Crystal; System; Method; Remark; Result
bare C54-TiSi2(001); "surface Ti atom (bonded to 8 Si, and to N of the adsorbate; 0.1 Å above the adsorbate-free surface's top heavy atom; one of 2 alike) beside intact adsorbed Ti(NMe2)4, coverage 0.64 per nm²"; r2SCAN ΔSCF on r2SCAN+rVV10 geometries; "its lab check passed, but had no case like this; the thin slab distorts; the surface is metastable, as it has a lower form; partly dissociated, with a bond stretched by over 18%"; "Ti 2p3/2 BE shift from the substrate signal 0.84 eV; Ti 2p3/2 core-level shift excluding final-state screening, relative to the same line of the substrate 1.12 eV; final-state relaxation term in BE(Ti 2p3/2) − BE(substrate Ti 2p3/2) -0.28 eV"
NH/TiN(111) (1 ML, bulk-continuation N sites); "surface Ti atom (bonded to 3 N, and to 2 F of the adsorbate; 1.0 Å above the adsorbate-free surface's top heavy atom) beside reacted XeF2 (split into Xe (with no bond to the surface) and 2 × F (on Ti)), surface coverage 1.08 nm⁻²"; PBEsol ΔSCF on r2SCAN+rVV10 geometries; "its lab check passed, but had no case like this; an idealized termination; other products may be lower"; Ti 2p3/2 BE shift from the substrate signal 1.30 eV